Computed values

Compound & Symmetry & Case & Method & Remark & Theoretical energy gap [eV] & measured \\
\hline
cesium rubidium technetium oxide CsRb2TcO4 & I-42m, #121 & - & HSE06 hybrid DFT & doubtful: the cells may be in different spin or electronic states, so their differences needn't come from the stated change & 1.95 & - \\
Hf2Ir2Co2InSn & P-4m2, #115 & - & PBEsol+SOC & - & 0.00 & - \\
ferruccite (NaBF4) & - & +1.2% uniaxial deformation along [001] & DFT (PBEsol) & - & 7.93 & - \\
magnesium nickel silicide MgNi2Si2 & Cmcm, #63 & - & HSE06 hybrid DFT & - & 0.00 & - \\
C18H8B2N4O4 & P-1, #2 & at p = 2 GPa & HSEsol & - & 0.94 & - \\
InGa2BSb4 & P-4m2, #115 & - & HSE12 & - & 0.46 & - \\
barium yttrium lithium selenide BaYLiSe3 & Cmcm, #63 & - & DFT (PBEsol) & - & 1.33 & - \\
2H-ScCuO2 & P6_3/mmc, #194 & +1.5% uniaxial deformation along [0001] & HSE06 hybrid DFT & - & 3.73 & unstrained ScCuO2 (phase not stated): optical gap = 3.3 eV \\